First-principles data

Within DFT-LDA, Sb_{Se} (site 1 of 6) in NbMo3Se6Te2 (space group P1) (substituted fraction x = 1/12) (remark: doubtful: the average over energy may be far from the value at the Fermi level itself, and can even change the other way) is found to have an electronic DOS in a window of about ±0.4 eV centered on the Fermi energy of 0.455 states/eV per atom. Rb5CuBiSb (space group R3m) was studied in AM05, where its V/N equals 40.8 A^3/atom.